Simulation summary

Task: estimate the PBEsol on HSE06 geometries result for Cu on Y's site in cubic Y2O3 (space group Ia-3) (charge -1, spin 1/2, on the Y site with 6 O at a mean 2.28 Å, about C1 symmetry, nucleus: Y with 6 O at 2.24 to 2.32 Å, 3.29 Å from the atom with the most spin) (remark: hardly checked against measurements for such a metal; the isotropic part lacks core polarization).
Answer: ⁸⁹Y isotropic hyperfine coupling constant 1.62 MHz and axial component b of the ⁸⁹Y hyperfine tensor (where A∥ = a + 2b) -0.23 MHz